First-principles data

## In2SbN (No. 33)
r2SCAN meta-GGA results
volume per atom: 23.4 A^3/atom

## Li3ScTiV3Co5Ge5 (No. 8)
r2SCAN+rVV10 results
calculated band gap E_g: 0.87 eV

## AgAl5 (No. 194)
r2SCAN meta-GGA results
magnetization M: 0.00 Bohr magnetons per atom

## RbBa2Al5Si3O16 (No. 1), (1 0 0) surface plane
r2SCAN meta-GGA results
remark: may be polar
surface energy σ: 1.36 J/m^2